Simulation summary

Ca2Ge3Pt [No. 191]
functional: r2SCAN meta-GGA
ωp: 3.29 eV
√⟨v_F²⟩: 6.30 ×10⁵ m/s
product of resistivity and mean free path: 30.2 ×10⁻¹⁶ Ω m²
lowest free-carrier plasma energy: 2.96 eV
maximum Drude plasma frequency: 3.87 eV
electrical resistivity times electron mean free path (ρ·λ) for transport along the best axis: 19.7 ×10⁻¹⁶ Ω m²

MnPd9Ti2 [No. 123]
functional: r2SCAN meta-GGA
ωp: 3.57 eV
√⟨v_F²⟩: 4.08 ×10⁵ m/s
product of resistivity and mean free path: 18.5 ×10⁻¹⁶ Ω m²
lowest free-carrier plasma energy: 2.61 eV
maximum Drude plasma frequency: 3.96 eV
electrical resistivity times electron mean free path (ρ·λ) for transport along the best axis: 15.7 ×10⁻¹⁶ Ω m²